Calculated properties

At the Meep, on r2SCAN+U level, the niobium vanadium oxide Nb₇V₂O₁₀ (P4/mmm) (gap: HSE06, wavelength: 310, period: 100, width: 30, height: 150) shows an extinction ratio of the wire-grid polarizer at 310 nm of 21.0 dB and a wire-grid pass-axis transmission (310 nm) of 57 %.